ScAl2F9 [P-3m1] by GGA-PBEsol → isotropic shear modulus μ (Hill approximation) 60.97 GPa, polycrystalline Young's modulus (Hill) 155.5 GPa, highest zone-center phonon frequency of the computed cell 721.4 cm⁻¹, energy relative to the composition-weighted average of AlF3 and ScF3 in their Pm-3m forms 2.791 meV atom⁻¹, isotropic Poisson ratio (VRH) 0.275, longitudinal wave velocity of the polycrystalline aggregate 8.321 km/s